First-principles data

Q: What does DFT-HSE06 give for substitutional C on an O site near the amorphous HfO2/amorphous InGa3Zn2O8 interface (a-HfO2 side of interface 1, d = 0.1 Å) (remark: one site in one model; one charge is only metastable; includes a wider rearrangement of the stack; this method missed its lab check)?
A: The defect level (+6/+4) above E_V of a-InGa3Zn2O8 is 3.45 eV, the defect level (+1/0) above E_V of a-InGa3Zn2O8 is 3.69 eV and the defect level (0/-1) above E_V of a-InGa3Zn2O8 is 4.06 eV.

Task: estimate the TASK result for substitutional N on an O site near the amorphous Al2O3/amorphous InGa3Zn2O8 interface (4-coordinated site (all Al) in amorphous Al2O3, 5.2 Å away from interface 1) (remark: one site in one model; the same calculation in HSE06 missed its lab check).
Answer: defect level (0/-1) above E_V of a-InGa3Zn2O8 1.47 eV